Computed values

| compound | symmetry | case | method | remark | density of electronic states g(E) within roughly 0.2 eV on either side of the Fermi level [states/eV per atom] |
|---|---|---|---|---|---|
| VSCl | C2/m | -1.6% uniaxial strain along [010] | rev-vdW-DF2 | doubtful: the average over energy may be far from the value at the Fermi level itself, and can even change the other way | 0.690 |